AgHg2InS4 in Cm by DFT-HSE06 => bulk modulus in HSE06 55 GPa, shear modulus in HSE06 17 GPa, Young's modulus in HSE06 47 GPa
monoclinic Nb₃Te₄S₂ in C2/m by HSE06+D3 (remark: relaxed again to a volume 10% smaller than its try's) => bulk modulus in HSE06 58 GPa, shear modulus in HSE06 42 GPa, Young's modulus in HSE06 102 GPa